First-principles data

optB88-vdW predicts that a neutral Ta interstitial (Ta(i)) in Hf2Ta2Se7Te [Pm, no. 6] (24-atom cell, chemical potentials of the pure elements) (remark: doubtful: it includes the strain energy of another functional's geometry) has an E_f of 0.70 eV.
r2SCAN+SOC gives a neutral S interstitial (S(i)) in K2AgVS4 [C2/c, no. 15] (32-atom cell, chemical potentials of the pure elements) (remark: doubtful: it includes the strain energy of another functional's geometry) an E_f of 0.83 eV.
HSE predicts that a neutral Fe-on-Au antisite in Hf5Fe2Au [I4/mcm] (32-atom cell, from the pure elements) (remark: doubtful: it includes the strain energy of another functional's geometry) has an E_f of 3.25 eV.
vdW-DF3-opt1 predicts that a neutral missing P atom (v(P)) in CaNi4AsP2 [P4/mmm, no. 123] (32-atom cell, chemical potentials of the pure elements) (remark: doubtful: it includes the strain energy of another functional's geometry) has an E_f of 2.95 eV.
PET-OMat-S+D3(BJ) (machine-learned potential) gives a neutral missing S atom (v(S)) (next to 1 Sb) in HSbS2 [P-1, no. 2] (32-atom cell, chemical potentials of the pure elements) an E_f of 1.51 eV.
r2SCAN+D3(BJ) gives a neutral H interstitial in Ba2Pt3Zn6 [P31m] (33-atom cell, from the pure elements) an E_f of -0.35 eV.
AM05 gives a neutral missing Cd atom (v(Cd)) (next to 3 Se and 1 Te) in Cd3ZnSe2Te2 [R3m, no. 160] (32-atom cell, chemical potentials of the pure elements) (remark: doubtful: it includes the strain energy of another functional's geometry) an E_f of 2.90 eV.
r²SCAN gives a neutral Ga-on-As antisite (Ga(As)) (site 4 of 6) in In2Ga5As6Sb [Imm2, no. 44] (28-atom cell, chemical potentials of the pure elements) an E_f of 2.18 eV.
HSE gives a neutral Ru-on-Mg antisite (site 2 of 3) in Mg3Ru [I4/mmm] (32-atom cell, Ru-rich) (remark: doubtful: it includes the strain energy of another functional's geometry) an E_f of 0.86 eV.
WC gives a neutral missing Ge atom (v(Ge)) (site 2 of 5) in ordered Sn0.375Ge0.625 [Cm, no. 8] (32-atom simulation cell, Ge-rich chemical potentials) (remark: doubtful: it includes the strain energy of another functional's geometry) an E_f of 1.19 eV.
DFT-LDA predicts that a neutral Ga vacancy (site 6 of 6) in Ga6AlAs6Sb [R3m] (42-atom cell, from the pure elements) (remark: doubtful: it includes the strain energy of another functional's geometry) has an E_f of 2.32 eV.
GGA-PBEsol gives a neutral Ge-on-Al antisite (Ge(Al)) in Co2Al2Ge [P-3m1, no. 164] (30-atom cell, chemical potentials of the pure elements) an E_f of 0.16 eV.